Calculated properties

Within r²SCAN+rVV10, the reaction Si-Si + CH3OH → Si-OCH3 + H-Si of one molecule with one Si-Si bond in amorphous hydrogenated silicon carbide (a-SiC:H) containing 42 at.% hydrogen (Si40C44H60 model) (at a 2.47 Å bond chosen as representative, where the Si under attack is bound to 3 C and 1 Si and the departing Si to 3 C and 1 Si, the latter's back bonds at 94°, 119° and 126° to the bond) (remark: the glass is a bond-switching model) is found to have a zero-point energy correction to the pre-reaction complex energy (relative to the free gas and the empty glass) of 0.13 eV, a zero-point vibrational energy (ZPVE) correction to the saddle-point energy relative to the free molecule and the gas-free glass of -0.02 eV and a ZPVE contribution to the reaction energy ΔEr (w.r.t. the gas-phase reactant and guest-free glass) of 0.09 eV. Within r²SCAN+rVV10, the reaction Zn-O + CH3OH → Zn-OCH3 + H-O of one molecule with one Zn-O bond in amorphous Zn2SiO4 (at one 2.01 Å bond picked as typical, with the attacked Zn bonded to 4 O, and the leaving O to 1 Si and 3 Zn at angles of 95°, 123° and 135° to the bond) (remark: a learned potential made the glass; other bonds change too; includes a lasting rearrangement of the glass) is found to have a zero-point energy correction to the pre-reaction complex energy (relative to the free gas and the empty glass) of 0.12 eV, a zero-point vibrational energy (ZPVE) correction to the saddle-point energy relative to the free molecule and the gas-free glass of -0.01 eV and a ZPVE contribution to the reaction energy ΔEr (w.r.t. the gas-phase reactant and guest-free glass) of 0.10 eV. The reaction Si-O + H2 → Si-H + H-O of one molecule with one Si-O bond in densified vitreous SiO2 (one bond selected for low ETS, r = 1.65 Å, CN(attacked Si) = 4 O, CN(leaving O) = 2 Si, θ(Si–O–Si) = 123°) was studied in r²SCAN+rVV10 (remark: the glass is a bond-switching model), where its zero-point energy correction to the pre-reaction complex energy (relative to the free gas and the empty glass) equals 0.08 eV, its zero-point vibrational energy (ZPVE) correction to the saddle-point energy relative to the free molecule and the gas-free glass equals 0.10 eV and its ZPVE contribution to the reaction energy ΔEr (w.r.t. the gas-phase reactant and guest-free glass) equals 0.25 eV. Within r²SCAN+rVV10, the reaction Ge-Se + H2O → Ge-OH + H-Se of one molecule with one Ge-Se bond in amorphous-phase GeSe2 (one bond chosen as representative, 2.36 Å long, coordination 4 Se at the attacked Ge and 2 Ge at the leaving Se, angle at that Se 95°) (remark: a learned potential made the glass) is found to have a zero-point energy correction to the pre-reaction complex energy (relative to the free gas and the empty glass) of 0.04 eV. The reaction Zr-O + NH3 → Zr-NH2 + H-O of one molecule with one Zr-O bond in amorphous-phase Zr2Al2O7 (one Zr–O bond (2.17 Å, chosen for a low saddle-point energy), Zr under attack 7-fold coordinated by O, leaving O shared by 1 Al and 2 Zr at 99° and 138° to the bond) was studied in r²SCAN+rVV10 (remark: a learned potential made the glass), where its zero-point energy correction to the pre-reaction complex energy (relative to the free gas and the empty glass) equals 0.17 eV. The reaction P=O + H2 → P(H)-OH of one molecule with one P=O bond in P2O5-SiO2 glass with an atomic ratio Si:P of 8:1 (model composition Si32P4O74) (at a representative 1.45 Å P=O bond, attack at the P of the PO₄ unit with bonds of 1.45, 1.55, 1.58 and 1.58 Å, double-bond O linked to 1 P) was studied in r²SCAN+rVV10 (remark: the glass is a bond-switching model), where its zero-point energy correction to the pre-reaction complex energy (relative to the free gas and the empty glass) equals 0.06 eV, its zero-point vibrational energy (ZPVE) correction to the saddle-point energy relative to the free molecule and the gas-free glass equals 0.11 eV and its ZPVE contribution to the reaction energy ΔEr (w.r.t. the gas-phase reactant and guest-free glass) equals 0.32 eV. The reaction Ge-S + H2S → Ge-SH + H-S of one molecule with one Ge-S bond in amorphous-phase GeS2 (at one Ge–S–Ge linkage of 89°, 2.42 Å breaking bond selected for a low-energy final state, target Ge bonded to 2 S, leaving S to 2 Ge) was studied in r²SCAN+rVV10 (remark: a learned potential made the glass), where its zero-point energy correction to the pre-reaction complex energy (relative to the free gas and the empty glass) equals 0.12 eV. Within r²SCAN+rVV10, the reaction Si-O + CH3OH → Si-OCH3 + H-O of one molecule with one Si-O bond in CH2-bridged OSG (SiCOH) with CH2 at 25% of the bridging sites (modeled as Si32C16O48H32) (one bond chosen as representative, 1.62 Å long, coordination 4 O at the attacked Si and 2 Si at the leaving O, angle at that O 128°) (remark: the glass is a bond-switching model) is found to have a zero-point energy correction to the pre-reaction complex energy (relative to the free gas and the empty glass) of 0.05 eV and a ZPVE contribution to the reaction energy ΔEr (w.r.t. the gas-phase reactant and guest-free glass) of 0.08 eV. The reaction Si-O + HCl → Si-Cl + H-O of one molecule with one Si-O bond in borophosphosilicate glass (Si28B6P4O75, B:P:Si = 3:2:14) (local geometry of one site picked for a low-energy final state: 1.6 Å bond from the attacked Si (4 O ligands) to the leaving O (bound to 1 B and 1 Si, 140° apart)) was studied in r²SCAN+rVV10 (remark: the glass is a bond-switching model), where its zero-point energy correction to the pre-reaction complex energy (relative to the free gas and the empty glass) equals 0.06 eV and its ZPVE contribution to the reaction energy ΔEr (w.r.t. the gas-phase reactant and guest-free glass) equals 0.16 eV. Within r²SCAN+rVV10, the reaction La-O + NH3 → La-NH2 + H-O of one molecule with one La-O bond in amorphous-phase La2Hf2O7 (single La–O bond (2.41 Å) chosen for low TS and product energies, attacked La with 6 O neighbours, leaving O with 1 Hf and 2 La neighbours at angles of 86° and 117° to the bond) (remark: a learned potential made the glass; other bonds change too; the energy may include a settling of the glass) is found to have a zero-point energy correction to the pre-reaction complex energy (relative to the free gas and the empty glass) of 0.13 eV, a zero-point vibrational energy (ZPVE) correction to the saddle-point energy relative to the free molecule and the gas-free glass of -0.03 eV and a ZPVE contribution to the reaction energy ΔEr (w.r.t. the gas-phase reactant and guest-free glass) of 0.06 eV. The reaction Hf-N + H2 → Hf-H + H-N of one molecule with one Hf-N bond in amorphous-phase Hf2Si2O5N2 (one 2.01 Å bond chosen for a low-energy saddle point, first shell 3 O + 2 N around the attacked Hf and 4 Hf around the leaving N, whose remaining bonds make angles of 96°, 103° and 151° with that bond) was studied in r²SCAN+rVV10 (remark: a learned potential made the glass), where its zero-point energy correction to the pre-reaction complex energy (relative to the free gas and the empty glass) equals 0.14 eV. Within r²SCAN+rVV10, the reaction Si-Si + HCl → Si-Cl + H-Si of one molecule with one Si-Si bond in hydrogenated amorphous silicon, with 10% H (modelled as H12Si108) (at one 2.41 Å bond picked as typical, with the attacked Si bonded to 4 Si, and the leaving Si to 4 Si at angles of 90°, 107° and 118° to the bond) (remark: a learned potential made the glass; some cells of the glass have a lower form) is found to have a zero-point energy correction to the pre-reaction complex energy (relative to the free gas and the empty glass) of 0.00 eV and a ZPVE contribution to the reaction energy ΔEr (w.r.t. the gas-phase reactant and guest-free glass) of 0.06 eV.